Computed values

DFT-PBE run on LiMgHf2Al2(110) surface (space group P-4m2) finished: workfunction = 3.59 eV
DFT-r2SCAN run on BaNi2As2(113) surface (space group P4/mmm) finished: workfunction = 3.55 eV